Calculated properties

With r2SCAN, we obtain for phosphorus-site silicon (Si_P) in Al₄PAs₂Sb in No. 111 (site fraction 1/8) (remark: doubtful) a ΔE_sub of 2.44 eV.
With LDA, we obtain for vanadium-site aluminum (Al_V) in molybdenum vanadium sulfide MoVS₄ in No. 187 (site fraction 1/4) a DOS within ~0.4 eV of E_F of 0.429 states/eV per atom, a net spin magnetisation per cell of 0.000 Bohr magnetons and a largest local spin magnetic moment μ_spin of 0.000 Bohr magnetons.
Calculations on the (11-20) facet of Zn₅S₃Se₂ in No. 160 (5.8-Å-thick slab) with PBEsol yield an average nearest-neighbor distance of 2.303 Å, a z_max − z_min of the slab's atomic positions of 4.365 Å and a separation of the closest pair of atoms of 2.240 Å.
With MACE-MPA-0 (machine-learned potential), we obtain for a neutral vacant hafnium site (Va_Hf) in hafnium tantalum carbide HfTa₂C₃ in No. 164 (24-atom supercell, elemental reference states) an E_f of 5.88 eV.
Calculations on a (11-20)-oriented slab of cadmium zinc sulfide CdZnS₂ (with a thickness of about 8 Å, orientation given in the ordered crystal's own axes) with WC yield an ionisation energy of 6.13 eV.
Calculations on Ta₂WMo₃C₃N₃ in No. 157 with rev-vdW-DF2 yield a mean atomic volume of 10.3 A^3/atom.
With vdW-DF-cx, we obtain for WMoSTe₃ in No. 8 a calculated band gap E_g of 0.58 eV.
Calculations on silicon-site magnesium (Mg_Si) (site 7 of 8) in Si₄GeC in No. 6 (site fraction 1/24) with GFN1-xTB (tight binding) yield a DOS within ~0.4 eV of E_F of 0.263 states/eV per atom.
With PBE, we obtain for a neutral vacant tantalum site (Va_Ta) in Ta-Zn compound Ta₄Zn₅ in No. 139 (periodic cell with 27 atoms) a DOS within ~0.4 eV of E_F of 0.529 states/eV per atom.
Calculations on the (11-20) facet of BeGeAs₂ in No. 156 (7.6-Å-thick slab) with PBEsol yield a calculated band gap E_g of 0.67 eV.
With PBEsol, we obtain for iron-site platinum (Pt_Fe) (site 2 of 3) in Fe-Co-Ni compound Fe₅Co₂Ni₃ in No. 10 (20% Pt substitution) an a-axis length of 4.321 Å, a length of lattice vector b of 2.546 Å, a c lattice constant of 10.36 Å, an average of the 12 shortest interatomic distances from the doping site of 2.550 Å and a relative variation of the volume per atom of 5.290 %.
With PBE, we obtain for PbZnPF in No. 129 (remark: doubtful: the gap is so narrow that the bands may be inverted) an orientationally averaged effective hole mass (harmonic average) of 0.610 m₀.